Simulation summary

At the r²SCAN level, RhCu3K2F12 in C2, no. 5 shows a nearest-neighbour Cu–F distance of 1.89 angstrom, a nearest-neighbour Rh–F distance of 1.93 angstrom and a nearest-neighbour K–F distance of 2.77 angstrom. According to r²SCAN, Eu2Ba3Si2N6 in C2/c, no. 15 has a nearest-neighbour Si–N distance of 1.74 angstrom, a nearest-neighbour Eu–N distance of 2.43 angstrom and a nearest-neighbour Ba–N distance of 2.66 angstrom. According to r²SCAN, AlYB4 in Pbam, no. 55 has a nearest-neighbour B–B distance of 1.72 angstrom, a nearest-neighbour Al–B distance of 2.29 angstrom and a nearest-neighbour Y–B distance of 2.64 angstrom. According to r²SCAN+rVV10, Ga2TlNaTe4 in I422, no. 97 has a nearest-neighbour Ga–Te distance of 2.65 angstrom and a nearest-neighbour Na–Tl distance of 3.42 angstrom.